Computed values

We ran LDA + Kubo-Greenwood on PBEsol geometries on randomly placed Rh atoms on Co sites in CoSi₂ (Fm3̄m) (concentration 36% on the cobalt sublattice, 12.1 per 100 sites overall, frozen ions, orientationally averaged) and found that its residual resistivity is 36.4 μΩ cm and its residual resistivity per defect concentration is 3.0 μΩ cm per % of sites.
When interstitial Mn in zinc-blende ZnSe (F-43m) (with the pure elements as reservoirs) is calculated with HSE06 (remark: a lower state may be missing; a hybrid suits this metal reservoir poorly; not checked against measurements), the formation energy with Fermi level in mid gap is 0.44 eV, the most stable charge with Fermi level in mid gap is 2 e, the formation energy with Fermi level at valence band top (charge +2) is -1.98 eV and the formation energy with Fermi level at valence band top (charge +1) is 0.04 eV.
When an N vacancy near the interface of Si3N4 on Si(111) (0.8 Å into the amorphous Si3N4 from interface 1, at a site bonded to 3 Si) is calculated with TASK (remark: one site in one model; the same calculation in HSE06 missed its lab check), the effective correlation energy U (charge 0) is -0.23 eV.
When a pair made of silicon on the indium site and zinc on the indium site in bixbyite In₂O₃ (charge 0, on the In site with 6 O at 2.13 to 2.23 Å, atom: Zn with 5 O at 2.02 to 2.19 Å, part of the defect) is calculated with PBEsol ΔSCF on r2SCAN geometries (remark: such values missed their lab check, which had only other elements), the core-level Zn 2p binding-energy shift (relative to Zn on In's site at charge -1) is 0.61 eV.
When a shorted Hf₀.₅Zr₀.₅O₂-based FeCAP (Pca21 phase, (111) orientation) with Pt(111) electrodes (6 cation planes thick, ordered alloy, fcc Pt strained to fit the film, abrupt single-domain model, polarization counted from cubic fluorite, with Al in place of all the outermost cations and 1/2 O removed for each outermost cation at its top interface, at the bottom electrode) is calculated with r2SCAN+rVV10 (remark: this method missed its lab check; an electrode reconstructed; includes any change in the interface's bonding), the change in the electron barrier on polarization switching (pointing away from the electrode minus toward it) is 0.11 eV and the effective screening length is 0.015 Å.
When Cl on O's site next to Y on Al's site in alpha-Al2O3 (R-3c) (charge +2, spin 1/2, about C1 symmetry, nucleus: Cl with 3 Al at 2.15 to 2.25 Å and 1 Y at 2.55 Å, part of the defect, 6.12 Å from the atom with the most spin) is calculated with DD-PBE0 on HSE06 geometries, the net spin on the atom (in its Voronoi cell) is 0.002 electrons.
When a Ga atom (bonded to 5 O; 3.86 Å from the defect) at an O vacancy holding one H (charge +1; as H on metal; the missing O was bonded to 1 In and 3 Ga; nearest metals Ga at 1.9 Å, Ga at 2.1 Å, Ga at 2.5 Å, In at 2.5 Å and Ga at 3.2 Å) in amorphous In-Ga-Zn-O (In:Ga:Zn = 1:4:1) is calculated with LAK on r2SCAN geometries (remark: such values missed their lab check; a learned potential made the glass), the quadrupole coupling C_Q of ⁷¹Ga is -18.1 MHz.
When an O atom (bonded to 3 Ga at 1.96 to 2.03 Å; 0.1 Å from the defect's centre; 1.3 Å into the GaN from the interface at the Ga face (0001) of GaN) at an N vacancy (charge +1; 1.3 Å into the GaN from the interface at the Ga face (0001) of GaN) in a stack of SiO₂/GaN stack with interfaces on the polar GaN faces is calculated with r2SCAN ΔSCF on HSE06 geometries (remark: atoms' shifts narrowly missed their lab check; one small model of the interface; atoms move off their sites; includes this model's interface dipole), the core-level O 1s binding-energy shift (relative to the mean line inside the amorphous SiO2 without the defect) is 0.22 eV.
When the gas-phase dissociation Se(NH2)(OtBu)⁺ → Se(NH2) + OtBu⁺ (rearranged) is calculated with ωB97M-V//ωB97X-D3(BJ) (remark: not checked against measurements), the dissociation energy at 0 K is 0.27 eV.
We ran harmonic transition-state theory on optB88-vdW//rev-vdW-DF2 on the reaction Ru(PhEt)(chd)* → Ru(cyclo[C(CHCH3)CHCHCHCHCH])(chd)* + H* on Ru(0001) (PhEt: ethylbenzene, chd: 1,3-cyclohexadiene) (remark: the same calculation in rev-vdW-DF2 missed its lab check on barriers; an adsorbate's ring lies on the surface, and has nearly left its metal) and found that its log10 of the backward rate constant in s⁻¹ (300 °C, per site at unit coverages) is -11.6.
We ran r²SCAN on cleavage on the (110) plane of VC (Fm3̄m) (cleavage across an interplanar gap of 1.47 Å, exposing V and C atoms on each side) (remark: not checked against measurements; r2SCAN probably overstates the clean faces' magnetism; the slab has begun to turn into another phase) and found that its relaxed work of separation (both faces together, in the 1×1 cell) is 6.45 J/m², its rigid work of separation (both faces together, unrelaxed) is 7.46 J/m² and its rigid work of separation per broken bond is 1.41 eV.
When the gas-phase abstraction Pt(MeCp)(CH3)3 + Br → Pt(cyclo[C(CH2)CHCHCHCH])(CH3)3 + HBr is calculated with ωB97M-V//ωB97X-D3(BJ), the Eckart tunneling factor at the highest transition state (100 °C) is 1, the Eckart tunneling factor at the highest transition state (200 °C) is 1, the Eckart tunneling factor at the highest transition state (300 °C) is 1 and the Eckart tunneling factor at the highest transition state (400 °C) is 1.